At the ωB97M-V//ωB97X-D3(BJ) level, the ligand-exchange pathway from Sn(CH₃)₄ + AlCl₃ to Sn(CH₃)₃Cl + Al(CH₃)Cl₂ in the gas phase (remark: not checked against measurements; the saddle lies below the separated products) shows a ΔH‡(298 K) relative to separated reactants on the singlet surface of 1.5 kJ mol⁻¹.
At the PBE0-D3(BJ)//ωB97X-D3(BJ) level, the homogeneous gas-phase ligand metathesis Pt(CH₃)₂(CO)₂ + SiH₃N(CH₃)₂ → Pt(N(CH₃)₂)(CH₃)(CO)₂ + SiH₃CH₃ (remark: not checked against measurements) shows a ΔH‡(298 K) relative to separated reactants on the singlet surface of 175.2 kJ mol⁻¹.
At the PBE0-D3(BJ)//ωB97X-D3(BJ) level, the gas-phase ligand exchange HfH2(CH3O)2 + AlH3 → HfH3(CH3O) + AlH2(CH3O) (remark: not checked against measurements; the saddle lies below the separated products) shows a ΔH‡(298 K) relative to separated reactants on the singlet surface of -68.8 kJ mol⁻¹.
According to PBE0-D3(BJ)//ωB97X-D3(BJ), the gas-phase protolysis Nb((CH3)3CN)(N(CH3)2)3 + CH3CH(CH3)OH → Nb(CH3CH(CH3)O)((CH3)3CN)(N(CH3)2)2 + HN(CH3)2 (remark: the same calculation in ωB97M-V missed its lab check on activation energies) has a ΔH‡(298 K) relative to separated reactants on the singlet surface of -29.2 kJ mol⁻¹.
At the PBE0-D3(BJ)//ωB97X-D3(BJ) level, the ligand-exchange pathway from Rh(CH₂CHCH₂)(CO)₂ + In(CH₃)₃ to Rh(CH₃)(CO)₂ + In(CH₂CHCH₂)(CH₃)₂ in the gas phase (remark: not checked against measurements; the saddle lies below the separated products) shows a ΔH‡(298 K) relative to separated reactants on the singlet surface of 36.9 kJ mol⁻¹.
According to CCSD(T)//ωB97X-D3(BJ), the gas-phase formation of WOI₄ and HCl from WOClI₃ and HI by protonolysis (remark: the same calculation in ωB97M-V missed its lab check on activation energies; its basis overbinds saddles with such heavy atoms, so the barrier is probably too low) has a ΔH‡(298 K) relative to separated reactants on the singlet surface of 29.4 kJ mol⁻¹.
According to r²SCAN-D4//ωB97X-D3(BJ), the gas-phase formation of WO₂I₂ and HCl from WO₂ClI and HI by protonolysis (remark: the same calculation in ωB97M-V missed its lab check on activation energies) has a ΔH‡(298 K) relative to separated reactants on the singlet surface of 49.0 kJ mol⁻¹.
According to PBE0-D3(BJ)//ωB97X-D3(BJ), the gas-phase oxidative addition of SiH₂Cl₂ to the ruthenium complex Ru(cod)(CO)₂, yielding RuH(SiHCl₂)(cod)(CO)₂ (cod: 1,5-cyclooctadiene) (remark: the same calculation in ωB97M-V missed its lab check on activation energies) has a ΔH‡(298 K) relative to separated reactants on the singlet surface of -15.5 kJ mol⁻¹.
At the PW6B95-D3(BJ)//ωB97X-D3(BJ) level, the gas-phase oxidative addition of H₂S to the acetylacetonate complex Rh(C₂H₄)₂(acac), yielding RhH(C₂H₄)₂(acac)(SH) (acac: acetylacetonate) (remark: the same calculation in ωB97M-V missed its lab check on activation energies) shows a ΔH‡(298 K) relative to separated reactants on the singlet surface of 68.3 kJ mol⁻¹.
At the CCSD(T)//PBE0-D3(BJ) level, the gas-phase reaction RuCl3 + H2 → RuHCl2 + HCl (remark: not checked against measurements; the program warned about an electronic state; oxidative addition wasn't searched) shows a one-step enthalpic barrier at 298 K, measured from the isolated reactants of 46.9 kJ mol⁻¹.
At the PBE0-D3(BJ)//ωB97X-D3(BJ) level, the gas-phase oxidative addition NbHCp2 + NH3 → NbH2(NH2)Cp2 (remark: the same calculation in ωB97M-V missed its lab check on activation energies) shows a ΔH‡(298 K) relative to separated reactants on the singlet surface of 45.5 kJ mol⁻¹.
According to r²SCAN-D4//ωB97X-D3(BJ), the ligand-exchange pathway from Ti(CH₃)Cl₃ + SiCl₄ to TiCl₄ + SiCl₃CH₃ in the gas phase (remark: not checked against measurements) has a ΔH‡(298 K) relative to separated reactants on the singlet surface of 137.9 kJ mol⁻¹.
According to PW6B95-D3(BJ)//ωB97X-D3(BJ), the protolysis reaction HBr + Si(CH₃)₃(N(CH₃)₂) → CH₄ + SiBr(CH₃)₂(N(CH₃)₂) in the gas phase (remark: the same calculation in ωB97M-V missed its lab check on activation energies) has a ΔH‡(298 K) relative to separated reactants on the singlet surface of 102.2 kJ mol⁻¹.
At the ωB97M-V//ωB97X-D3(BJ) level, the gas-phase protolysis SiH(CH3)3 + CH3C(O)OH → Si(CH3)3(OC(CH3)(O)) + H2 (remark: this method missed its lab check on activation energies) shows a ΔH‡(298 K) relative to separated reactants on the singlet surface of 108.3 kJ mol⁻¹.
At the r²SCAN-D4//ωB97X-D3(BJ) level, the gas-phase reaction MoH2Cp2 + Si(OCH3)(OSiH3)3 → MoH2(CH3O)Cp + Si(OSiH3)3(cyclo[CHCHCHCHCH]) (second reactant: a molecular model of a methoxy group; surface modeled: silica) (remark: not checked against measurements; the saddle lies below the separated products) shows a ΔH‡(298 K) relative to separated reactants on the singlet surface of 188.7 kJ mol⁻¹.
At the PBE0-D3(BJ)//ωB97X-D3(BJ) level, the gas-phase ligand exchange Pt(CH3)3Cp + SiH3N(CH3)2 → Pt(N(CH3)2)(CH3)2Cp + SiH3CH3 (remark: not checked against measurements) shows a ΔH‡(298 K) relative to separated reactants on the singlet surface of 167.0 kJ mol⁻¹.